Calculated properties

Q: What does PBE give for Cu$_{\mathrm{Mn}}$ (next to 2 N) in C1 Ga2 Mn6 N1 (P4/mmm) (Cu doping level: 16.7%)?
A: The a-axis length is 3.847 Å, the c-axis length is 7.582 Å, the mean distance between the dopant and its 2 nearest neighbours is 1.944 Å and the ΔV$_{atom}$/V$_{atom}$ is 2.989 %.

Q: What does PBEsol give for a (110)-oriented cubic indium mononitride surface (5.3 Å slab)?
A: The valence band maximum below the vacuum level is 5.24 eV.

Q: What does LDA give for a (11$\bar{2}$0)-oriented Cl1 N1 Ti2 surface (P$\bar{6}$m2) (4.5 Å slab) (remark: doubtful: it includes the strain energy of another functional's geometry)?
A: The surface energy per unit area is 1.56 J/m².

Task: estimate the r²SCAN+rVV10 result for a neutral Mg-on-Y antisite (next to 6 Mg and 6 Y) in MgY2 (R32) (24-atom cell, Y-rich) (remark: doubtful: it includes the strain energy of another functional's geometry).
Answer: formation enthalpy -0.02 eV